DFT results

Task: estimate the DFT-r2SCAN result for Cu4Ni3CoV4 (Pm).
Answer: mass density 8.31 g/cm³, decomposition energy ΔEd (compound minus competing phases) 50 meV per atom, atomization energy per atom 4.49 eV atom⁻¹ and DOS at EF 0.69 per eV per atom

Task: estimate the optB86b-vdW result for 4Hb-TaS2 (P63/mmc).
Answer: mass density 7.14 g/cm³, decomposition energy ΔEd (compound minus competing phases) -5 meV per atom and DOS at EF 0.53 per eV per atom
Experimentally, TaS2 (hexagonal) has a density of 6.86 g/cm³ (298 K).

Q: What does DFT-r2SCAN give for WOsIr2 (Cmcm)?
A: The mass density is 21.85 g/cm³, the decomposition energy ΔEd (compound minus competing phases) is -12 meV per atom, the atomization energy per atom is 7.91 eV atom⁻¹ and the DOS at EF is 0.40 per eV per atom.

Task: estimate the DFT-r2SCAN result for W8Sr16O39S (P1).
Answer: mass density 6.38 g/cm³, decomposition energy ΔEd (compound minus competing phases) 42 meV per atom and atomization energy per atom 6.13 eV atom⁻¹

Task: estimate the DFT-r2SCAN result for Al11AuTi4 (I4/mmm).
Answer: mass density 4.60 g/cm³, decomposition energy ΔEd (compound minus competing phases) -7 meV per atom, atomization energy per atom 4.33 eV atom⁻¹ and DOS at EF 0.40 per eV per atom

Task: estimate the DFT-r2SCAN result for Zn3NiMo6N2 (P1).
Answer: mass density 9.27 g/cm³, atomization energy per atom 4.54 eV atom⁻¹ and DOS at EF 0.514 per eV per atom

Task: estimate the r²SCAN+rVV10 result for Th2RbSb3 (P-3m1).
Answer: mass density 6.80 g/cm³, decomposition energy ΔEd (compound minus competing phases) 45 meV per atom and atomization energy per atom 4.59 eV atom⁻¹

Q: What does DFT-PBEsol give for Hf3GaB3Bi2 (P321)?
A: The mass density is 11.24 g/cm³, the decomposition energy ΔEd (compound minus competing phases) is 111 meV per atom and the DOS at EF is 0.31 per eV per atom.

Q: What does DFT-r2SCAN give for Sc6MgC2O6 (Fmmm)?
A: The mass density is 3.88 g/cm³, the decomposition energy ΔEd (compound minus competing phases) is 48 meV per atom and the atomization energy per atom is 6.66 eV atom⁻¹.

Q: What does r²SCAN+rVV10 give for Ga2MgS4 (Pnma)?
A: The mass density is 3.56 g/cm³, the decomposition energy ΔEd (compound minus competing phases) is 41 meV per atom and the atomization energy per atom is 3.92 eV atom⁻¹.

Task: estimate the DFT-r2SCAN result for LiRbO2 (Pnma).
Answer: mass density 3.65 g/cm³, decomposition energy ΔEd (compound minus competing phases) 23 meV per atom and atomization energy per atom 3.36 eV atom⁻¹

Task: estimate the DFT-r2SCAN result for Sn2La3 (P4/mbm).
Answer: mass density 6.44 g/cm³, decomposition energy ΔEd (compound minus competing phases) 42 meV per atom, atomization energy per atom 4.50 eV atom⁻¹ and DOS at EF 0.51 per eV per atom

Q: What does DFT-r2SCAN give for Na2GeO3 (Cmc2_1)?
A: The mass density is 3.35 g/cm³, the decomposition energy ΔEd (compound minus competing phases) is -60 meV per atom and the atomization energy per atom is 4.37 eV atom⁻¹.
As measured, it has a density of 3.31 g/cm³ (orthorhombic).

Q: What does DFT-HSE06 give for FeBaO3 (I4/mmm)?
A: The mass density is 6.39 g/cm³ and the decomposition energy ΔEd (compound minus competing phases) is 101 meV per atom.
In experiments on FeBaO3 (perovskite type), the density is 6.303 g/cm³ (X-ray cell volume).

Q: What does DFT-r2SCAN give for Sn3Cu3Pt2Sc5Sb2 (C2)?
A: The mass density is 7.58 g/cm³, the atomization energy per atom is 4.74 eV atom⁻¹ and the DOS at EF is 0.074 per eV per atom.

Q: What does r²SCAN+rVV10 give for Ir2Ba9 (Im-3)?
A: The mass density is 4.75 g/cm³, the atomization energy per atom is 3.28 eV atom⁻¹ and the DOS at EF is 1.087 per eV per atom.